DFT results

r2SCAN+rVV10 gives C₁₆H₁₇NSi (space group P2₁/m) a field gradient Vzz (N) of -9.15 ×10²¹ V/m², a field gradient's asymmetry (N) of 0.25, a quadrupole coupling size (N) of 4.52 MHz, a highest NQR line (N) of 3.67 MHz, a field gradient Vzz (Si) of -1.43 ×10²¹ V/m² and a field gradient's asymmetry (Si) of 0.95.